DFT results

| Crystal | Symmetry | Case | Theory | Result |
|---|---|---|---|---|
| Sc2GeSiO7 | Cm | (001) biaxial strain, ε_∥ = +3%, ε_⊥ = 0 | MACE-MPA-0+D3(BJ) (machine-learned potential) | energy relative to the unstrained cell 21.55 meV/atom; mean in-plane stress, positive in tension 9.022 GPa |
| Zn2Hg2S2TeSe | Pm | -0.5% biaxial strain in the (001) plane | PBE | energy relative to the unstrained cell 0.378 meV/atom; mean in-plane stress, positive in tension -0.408 GPa |
| SnPS3 | P21/c | (001)-plane biaxial strain: +0.75% | PET-OMat-S (machine-learned potential) | energy relative to the unstrained cell 0.304 meV/atom; mean in-plane stress, positive in tension 0.251 GPa |
| caesium silver bismuth bromide | P4/mmm | uniaxial strain ε = +3% along [100] | PET-OMAD-S (machine-learned potential) | energy relative to the unstrained cell 4.149 meV/atom; uniaxial stress, positive in tension 1.173 GPa |